According to MS-B86bl, VNb in No. 65 (using the TaNb cell parameters) has an average DOS within approximately ±0.2 eV of the Fermi level of 2.030 states/eV per atom and an average v_F of 3.455 10⁵ m/s.

According to optB86b-vdW, Hf2MoIn in No. 123 (pressurized to 4 GPa) has an average DOS within approximately ±0.2 eV of the Fermi level of 0.555 states/eV per atom and an average v_F of 4.301 10⁵ m/s.

At the PBEsol level, K3NaN4Br2 in No. 8 (using the K3NaN4Cl2 cell parameters) shows an average DOS within approximately ±0.2 eV of the Fermi level of 0.500 states/eV per atom.

According to r2SCAN, beta-MoB in No. 63 (biaxial ε_∥ = +1.6%, (001) plane) has an average DOS within approximately ±0.2 eV of the Fermi level of 0.466 states/eV per atom, an average v_F of 5.799 10⁵ m/s, a strain energy of 9.791 meV/atom and a mean biaxial stress (tension positive) of 9.290 GPa.

According to HSE06, Cu3Ni3Sn2 in No. 69 (biaxial ε_∥ = -1.5%, (100) plane) has an average DOS within approximately ±0.2 eV of the Fermi level of 0.377 states/eV per atom, a strain energy of 3.449 meV/atom and a mean biaxial stress (tension positive) of -2.926 GPa.

According to optB88-vdW, CsCl-type NiAl (+2.25% shear, axes [001] and [110]) has an average DOS within approximately ±0.2 eV of the Fermi level of 0.412 states/eV per atom, an average v_F of 7.144 10⁵ m/s, a strain energy of 2.153 meV/atom and a tangential stress of 2.544 GPa.

At the HSEsol level, LaAu2Sn2 in I4/mmm shows an average DOS within approximately ±0.2 eV of the Fermi level of 0.222 states/eV per atom.

At the vdW-DF-cx+U level, AgSO4 in No. 82 shows an average DOS within approximately ±0.2 eV of the Fermi level of 0.619 states/eV per atom.

At the HISS+SOC level, ZrWIr6 in No. 187 shows an average DOS within approximately ±0.2 eV of the Fermi level of 0.265 states/eV per atom.

According to MS-B86bl, YHf2Al6 in No. 191 has an average DOS within approximately ±0.2 eV of the Fermi level of 0.341 states/eV per atom.

At the rSCAN level, Al4NPSb2 in No. 6 (using the Al4NPAs2 cell parameters) shows an average DOS within approximately ±0.2 eV of the Fermi level of 0.095 states/eV per atom.

According to r2SCAN, Pd2AgSn2 in P-3m1 has an average DOS within approximately ±0.2 eV of the Fermi level of 0.289 states/eV per atom, an isotropically averaged Drude plasma energy of 5.567 eV, an ab-plane unscreened plasma frequency of 5.645 eV, an intraband plasma energy for polarisation parallel to the c axis of 5.406 eV, a (ρλ)_avg over directions of 15.12 10⁻¹⁶ Ω m² and an in-plane ρλ product of 14.51 10⁻¹⁶ Ω m².

According to HSE06, Co2FePd5 in No. 139 has an average DOS within approximately ±0.2 eV of the Fermi level of 0.251 states/eV per atom, a near-E_F spin polarization of -51.35 % and a largest local magnetic moment (spin contribution) of 3.857 μB.

According to WC, TaNb2VC4 in No. 156 has an average DOS within approximately ±0.2 eV of the Fermi level of 0.663 states/eV per atom.

According to BEEF-vdW, TaWGeSi3 in No. 99 has an average DOS within approximately ±0.2 eV of the Fermi level of 0.232 states/eV per atom.

At the r²SCAN+rVV10 level, Fe3Zn in No. 187 shows an average DOS within approximately ±0.2 eV of the Fermi level of 0.737 states/eV per atom and an average v_F of 2.904 10⁵ m/s.